When W<sub>2</sub>CoCu (P4/mmm, tetragonal) is calculated with DFT (r2SCAN), the density of states within about 0.2 eV of the Fermi energy is 0.801 states/eV per atom and the average electron speed at the Fermi level is 3.752 10⁵ m/s. We ran DFT (r2SCAN) on Hf<sub>5</sub>Ge<sub>3</sub> (P6<sub>3</sub>/mcm, hexagonal) and found that its ΔH<sub>f</sub> is -0.73 eV per atom. When CuZn<sub>2</sub>GaS<sub>4</sub> (I-42m, tetragonal) (+1.5% uniaxial strain along [001]) is calculated with DFT (PBEsol), the static dielectric constant ε<sub>0</sub> is 9.9. When Mg<sub>6</sub>CdZnO<sub>8</sub> (Cmmm, orthorhombic) is calculated with DFT (LDA), the frequency of the lowest Γ-point optical mode (negative values denote imaginary frequencies) is 121.1 cm^-1, the orientationally averaged electronic relative permittivity ε<sub>r</sub>,∞ is 3.717 and the direction-averaged n(0) is 1.928.